Ta2FeSi2 (P4/mbm), at 2 GPa; r2SCAN meta-GGA; V/N 14.0 Å3/atom
MgLa2CoC (P4/mmm), at 6 GPa; r2SCAN meta-GGA; V/N 20.4 Å3/atom